First-principles data

[vdW-DF] VTeSe, two-dimensional crystal, parallel-stacked bilayer with Se in the hollow position: net moment = 0.29 μB/atom
[PBEsol+D3] InGaTe₂, two-dimensional crystal, parallel-stacked bilayer, Te on top of Te: binding energy of the two layers = 0.191 J/m²
[PET-OMAD-S (machine-learned potential)] InGaAsP in Pmm2, 3 + 3 superlattice: volume = 24.0 Å³/atom
[DFT (PBEsol)] WS₂ (tungsten(IV) sulfide) in P6₃/mmc, hexagonal: mean electron mass = 0.48 m_e
[HSE06@PBE] In₂AlGaSSe₃ in P3m1, trigonal, superlattice with 2/2 periodicity: calculated band gap = 1.27 eV
[WC] Cd₂STe in P3m1, trigonal: calculated band gap = 0.00 eV
[TPSS] SnGeTeSe in Cm, monoclinic, superlattice with 2/2 periodicity (remark: doubtful: the gap is so narrow that the bands may be inverted): mean electron mass = 0.14 m_e
[DFT (LDA)] HfZrSeSTe2 in Pm, 2 + 2 superlattice: calculated band gap = 0.00 eV
[r²SCAN+rVV10] BiSbSe₂Te, two-dimensional crystal: electron affinity = 4.69 eV
[DFT (r2SCAN)] TaS2, sheet: work function = 5.11 eV
[DFT (PBE)] Pt₃PdSi₄ in Pm, monoclinic: density of states within about 0.4 eV of the Fermi level = 0.245 states/eV per atom
[DFT (PBE)] TiSnO₄ in Cmmm, orthorhombic, superlattice with 1/1 periodicity: bulk modulus = 193 GPa
[DFT (PBE)] Hf₃Ta₃Ti₂ in Pmmm, orthorhombic, superlattice with 1/1 periodicity: volume = 19.4 Å³/atom
[DFT (PBEsol)] HfTiSi₂C₄ in P3m1, trigonal, superlattice with 1/1 periodicity: density = 5.575 g/cm³, mean distance to the nearest neighbour = 1.950 Å, lattice constant a = 3.231 Å, lattice constant c = 10.89 Å, mean distance from Ti to its 4 nearest neighbours = 2.022 Å, mean distance from Hf to its 4 nearest neighbours = 2.119 Å
[HSE06@PBE] MoSe2, sheet, two layers, turned 180°, Se over a hollow: electron affinity = 3.56 eV
[HSE06@PBE] KAgTa₂O₆ in P4/mmm, tetragonal, superlattice with 1/1 periodicity: calculated band gap = 3.88 eV